| compound | case | theory | remark | result |
|---|---|---|---|---|
| amorphous InGaZnO4 cooled from the melt at 270 K/ps | Ga atom (bonded to 3 O and 1 H; to 4 O without the defect; 1.73 Å from the defect) at an O vacancy holding one H (charge -1; as H on metal; the missing O was bonded to 1 In and 2 Ga; nearest metals Ga at 1.7 Å, Ga at 1.8 Å, In at 2.5 Å, Ga at 3.4 Å and Zn at 3.4 Å) | r2SCAN | not checked against measurements; a learned potential made the glass; metals trap two of the electrons, and in HSE06 such forms are almost never as stable as charge +1; includes a lasting rearrangement of the glass; without the cell's charged background, about 0.2 eV higher per unit of positive charge; with the core hole its sign may differ | initial-state Ga 1s core-level shift (CLS) from the mean Ga binding energy in the defect-free film 0.21 eV; initial-state chemical shift of the Ga 1s XPS binding energy from the same atom's defect-free value -0.07 eV |
| amorphous GaZnO_x (Ga/Zn = 1/2) | O atom (bonded to 1 Ga and 2 Zn at 1.81 to 1.95 Å) (the higher in coupling of 2 such), non-defective cell, melt-quench realization 1 | LAK on r2SCAN geometries | such values missed their lab check; a learned potential made the glass | C_Q(¹⁷O) 4.38 MHz |